According to DFT (PBEsol), a (10-11)-oriented surface of trigonal ULi2N2 [No. 164] (slab thickness = 10.5 Å) has a work function of 2.7 eV.
According to vdW-DF3-opt1, the (001) surface of CsF2 [I4/mmm] (14.2 Å film) has a valence band maximum below the vacuum level of 7.4 eV.
At the DFT (PBEsol) level, the (110) surface of In2AsBi [I-42d] (4.6 Å film) shows a specific surface energy of 0.4 J m-2.
At the DFT (PBEsol) level, a (100)-oriented surface of tetragonal NiCuSrP2 [No. 119] (slab thickness = 12.0 Å) shows a specific surface energy of 1.1 J m-2.
According to MACE-MPA-0 (machine-learned potential), orthorhombic MnNa2Br2Cl2 [No. 25] has a K_0 of 18 GPa.
At the PBEsol+D3(BJ) level, a (001)-oriented surface of monoclinic CuP2 [No. 14] (slab thickness = 10.3 Å) (remark: doubtful: it includes the strain energy of another functional's geometry) shows a specific surface energy of 1.8 J m-2.
According to HSE06 hybrid DFT, Se-site P (PSe) (site 3 of 3) in trigonal MoZrSe3Te [No. 156] (1 out of 12) (remark: doubtful: it includes the strain energy of another functional's geometry) has a substitution energy E_sub of 1.5 eV.
According to r2SCAN meta-GGA, triclinic GaIn5As2Sb4 [No. 1] has a lattice parameter a of 4.484 angstrom, a b-axis lattice constant of 8.980 angstrom and a c-axis lattice parameter of 9.994 angstrom.
According to WC, Zn substituting for Ga (next to 4 As) in In2Ga2As3Sb [Pmm2] (1 in 8) (remark: doubtful: it includes the strain energy of another functional's geometry) has a substitution energy E_sub of 0.4 eV.
At the r2SCAN meta-GGA level, a neutral C vacancy (next to 3 Ti and 3 V) in WTi2VC4 [R-3m] (32-atom cell) shows an average DOS within approximately ±0.4 eV of the Fermi level of 0.379 states/eV per atom.
According to DFT (PBEsol), a (110)-oriented surface of cubic RhRb3H6 [No. 225] (slab thickness = 12.2 Å) has a CBM depth below vacuum of 1.5 eV.
At the HSE06+D3 level, a sheet of AuPS2 [Pm] (1 layer) shows a computed band gap E_g of 1.7 eV.